ZrO₂ (polar orthorhombic Pca2₁) doped with Gd on 6.25% of the cation sublattice and charge-balanced by vacancies on 1.56% of O sites, (001) thin film, in-plane biaxial strain -3%, one Zr₃₀Gd₂O₆₃ quasirandom supercell, homogeneous ferroelectric switching with the path passing through the tetragonal polymorph / HSE06 on r²SCAN+rVV10 geometries (remark: not checked against measurements) / ferroelectric switching barrier: 30.3 meV per formula unit
polar orthorhombic (Pca21) HfO₂ with Ce on 6.25% of the cation sites, Hf₃₀Ce₂O₆₄ SQS (one configuration), (111) film strained biaxially by -1%, collective polarization reversal with role reversal of polar and spacer layers / HSE06 on r²SCAN+rVV10 geometries (remark: not checked against measurements; may be too low, as this method's own top may lie elsewhere; another path to the same state is lower) / ferroelectric switching barrier: 53.6 meV per formula unit
Y-substituted wurtzite Al₀.₆₇Sc₀.₃₃N (8.33% cation-site substitution), (0001)-oriented film at -2% epitaxial strain, biaxial, one Al₂₈Sc₁₆Y₄N₄₈ special quasirandom structure, uniform switching through the hexagonal layered (h-BN-type) phase / LDA (remark: not checked against measurements) / ferroelectric switching barrier: 276.0 meV per formula unit / end-point energy difference of the switching path (final minus initial) at fixed dopant arrangement: 6.1 meV per formula unit
(Ca, Ta)-codoped w-AlN with Ca on 16.7% and Ta on 8.33% of cation sites, stress-free, single Al₃₆Ca₈Ta₄N₄₈ special quasirandom structure, lowest-barrier path found without constraints for polarization reversal in 48 formula units / r²SCAN+rVV10 (remark: not checked against measurements) / ferroelectric switching barrier: 70.7 meV per formula unit
Al,Gd-codoped polar orthorhombic (Pca2_1) ZrO₂ with Al on 3.12% and Gd on 3.12% of the cation sites and compensating vacancies on 1.56% of the O sites, mechanically free, single SQS configuration Zr₃₀AlGdO₆₃, uniform polarization flip, spacer layers turn polar and polar layers turn into spacers / PBEsol (remark: not checked against measurements) / ferroelectric switching barrier: 26.7 meV per formula unit / end-point energy difference of the switching path (final minus initial) at fixed dopant arrangement: 21.8 meV per formula unit / switched charge density along c divided by two (Ps): 45.1 μC/cm²
polar orthorhombic (Pca21) HfO2 with Se on 6.25% of the anion sites, Hf₃₂O₆₀Se₄ cell at zero stress, most favorable ferroelectric switching path found without constraints in 32 formula units / PBEsol (remark: not checked against measurements; the path passes a structure below both polar states) / ferroelectric switching barrier: 5.4 meV per formula unit
HfO₂ (polar orthorhombic Pca2₁) doped with Bi on 12.5% of the cation sublattice and charge-balanced by vacancies on 3.12% of O sites, 0 GPa, one Hf₂₈Bi₄O₆₂ quasirandom supercell, spatially uniform +P to −P switching, cross-plane oxygen motion through Pbcm / HSE06 on r²SCAN+rVV10 geometries (remark: not checked against measurements) / ferroelectric switching barrier: 209.3 meV per formula unit
polar o-HfO₂ co-doped on the cation sublattice with Ga (12.5%) and Nb (12.5%), mechanically free, single SQS configuration Hf₂₄Ga₄Nb₄O₆₄, uniform polarization flip, spacer layers turn polar and polar layers turn into spacers / PBEsol (remark: not checked against measurements) / ferroelectric switching barrier: 33.5 meV per formula unit / end-point energy difference of the switching path (final minus initial) at fixed dopant arrangement: 12.2 meV per formula unit / switched charge density along c divided by two (Ps): 44.8 μC/cm²